Computed values

V_S + F near the interface of amorphous Al2O3 on single-layer MoS2 (z = 1.5 Å into the MoS2 monolayer, with z = 0 at interface 1) was studied in r²SCAN+rVV10 (remark: one site in one model; not checked against measurements), where its binding energy of F relative to a free F atom (positive if bound), charge state 0 before and after binding equals 4.49 eV, its passivation energy relative to a free F atom (positive for binding), EF at the valence-band edge of monolayer MoS2 equals 5.60 eV and its binding energy (positive if bound) relative to a free F atom, Fermi level at mid-gap of monolayer MoS2 equals 4.74 eV.
Cleavage fracture along a (10-10) sheet of O_i defects in gallium nitride (P63mc) (wurtzite, 1.51 O atoms/nm² (1 per 4 primitive surface cells), charge-neutral supercell, cleaved across an interlayer spacing of 1.84 Å, both faces terminated by Ga and N) was studied in r²SCAN+rVV10 on r²SCAN geometries (remark: not checked against measurements), where its change in relaxed ideal work of fracture per O atom (energy at the new surface minus that in the bulk, negative if embrittling) equals -2.12 eV, its relative change in relaxed work of separation with respect to the pure crystal equals -12.4 % and its relaxed work of separation W_sep (both surfaces combined) equals 3.61 J m⁻².
A surface Ta atom (bonded to H and 10 Ta, and to C and Al of the adsorbate; 0.1 Å above the adsorbate-free surface's top heavy atom) beside reacted AlMe2Cl (split into C2H5Al (on Ta), H (on Ta) and Cl (on Ta)) on bare Ta(110) surface (adsorbed at an areal density of 0.81/nm²) was studied in r²SCAN ΔSCF on r²SCAN+rVV10 geometries (remark: its lab check passed, but had no case like this; other products may be lower), where its binding energy of the Ta 4f7/2 photoemission line (zero at the Fermi level, calibrated using one measured line) equals 22.20 eV, its Ta 4f7/2 chemical shift referenced to the substrate's own Ta 4f7/2 line equals 0.63 eV, its initial-state contribution to the Ta 4f7/2 core-level shift relative to the substrate peak equals 0.64 eV and its Ta 4f7/2 core-level shift from the substrate line (final-state part only) equals -0.01 eV.
One impact of a neutral 5 eV F atom on pristine W(110) (normal incidence, impact parameter 0.87 Å to a topmost W and 0.84 Å to a second W 2.1 Å below the top, T = 0 K, at maximum force on the projectile) was studied in r²SCAN molecular dynamics (remark: one trajectory, not a mean), where its force acting on the projectile equals 38.0 eV/Å, its distance between the projectile and the nearest W atom equals 1.46 Å, its depth z of the projectile (z = 0 at the topmost host atom, z > 0 below) equals -1.16 Å and its E_kin,proj equals 2.37 eV.
Within harmonic transition-state theory on rev-vdW-DF2, the reaction Mo(CH2CHCH2)Cp(CO)2* → Mo(cyclo[CCHCHCHCH])(CH2CHCH2)(CO)2* + H* on Mo(110) precovered with 11.4 O per nm² (lateral cell area: 1.75 nm²) (remark: this method missed its lab check on clean surfaces' barriers; the layer has a lower arrangement that the search missed; the layer rearranges into a higher form than its reference, and a lower one may exist; may be too fast, as any rise to the separated fragments isn't counted) is found to have a log10 of the reactive sticking probability at 300 °C, assuming no blocking by the layer of -9.8.
Within DFT-PBEsol, ZrO2:(Sc,Mo) in the polar Pca2₁ phase, on 12.5% and 6.25% of cation sites respectively (stress-free, Zr26Sc4Mo2O64 SQS supercell, one configuration) (remark: not checked against measurements) is found to have a calculated energy band gap (counting any defect levels) of 1.83 eV.
Within DFT (r2SCAN), vanadium-doped germanium (Fd-3m) with a substitutional dopant concentration of 3.4×10²⁰ cm⁻³ (0.781 at.%) (regularly spaced neutral dopants, constrained to the pristine r2SCAN cell, no SO coupling, CBM assigned to the L point) (remark: not checked against measurements) is found to have a hole–dopant scattering potential (rms matrix element × cell volume) for states 0.48 Å⁻¹ apart and 0.28 eV from the band edge of 56 eV Å³.
the reaction RhCl3* → RhCl2* + Cl* on Si-terminated MnP-type RhSi(011) (axes b < a < c) precovered with 7.6 Cl per nm² (lateral cell area: 1.58 nm²) was studied in harmonic transition-state theory on r²SCAN+rVV10//rev-vdW-DF2 (remark: the same calculation in rev-vdW-DF2 missed its lab check on clean surfaces' barriers; the layer rearranges into a higher form than its reference, and a lower one may exist; an adsorbed state may be short-lived; may be too fast, as any rise to the separated fragments isn't counted), where its log10(k1/s⁻¹), forward step, T = 200 °C equals 10.7, its log10(k1/s⁻¹), forward step, T = 300 °C equals 11.1 and its log10(k1/s⁻¹), forward step, T = 400 °C equals 11.3.